Simulation summary

Ir4NiTi5 in P4/mmm, no. 123 was studied in r²SCAN, where its 3d-projected electron count per Ti site in the occupied bands equals 2.8, its normalized first moment of the occupied Ti 3d projected density of states about E_F equals -2.79 eV, its 3d-projected electron count per Ni site in the occupied bands equals 8.8, its normalized first moment of the occupied Ni 3d projected density of states about E_F equals -2.49 eV, its 5d-projected electron count per Ir site in the occupied bands equals 8.0 and its normalized first moment of the occupied Ir 5d projected density of states about E_F equals -3.72 eV.
Al2Ni9Zr in P4/mmm, no. 123 was studied in r²SCAN, where its real part of the dielectric function at 633 nm equals -11 and its ε″(633 nm) equals 31.
Within r²SCAN, InIrMgZr in F-43m, no. 216 is found to have a rate of change of the band gap with pressure of 15.0 meV/GPa, a calculated volume deformation potential of the band gap a_V of -2.10 eV, a calculated hydrostatic deformation potential of the lowest direct gap (dE/d ln V) of -2.52 eV and a B of 140 GPa.
FeNi3Zr2 in R-3m, no. 166 was studied in r²SCAN, where its real part of the dielectric function at 633 nm equals -2.6 and its ε″(633 nm) equals 27.
Within r²SCAN, CuMnSe2TeTl in P21/m, no. 11 is found to have a Cu local moment of -0.09 μ_B, a Mn local moment of 3.67 μ_B and a Te local moment of -0.17 μ_B.
Within r²SCAN, AuLaPdSn in P-6m2, no. 187 is found to have a DOS at E_F with SOC of 0.51 per eV per atom.
Within r²SCAN, Ge2O6SnZn in C2/c, no. 15 is found to have a mean Bader atomic volume of zinc of 11.1 Å3, a mean Bader atomic volume of tin of 23.0 Å3, a mean Bader atomic volume of germanium of 8.0 Å3 and a mean Bader atomic volume of oxygen of 16.0 Å3.
CaNiSr3 in P21/m, no. 11 was studied in r²SCAN, where its mean Bader atomic volume of strontium equals 38.8 Å3, its mean Bader atomic volume of calcium equals 66.8 Å3 and its mean Bader atomic volume of nickel equals 34.2 Å3.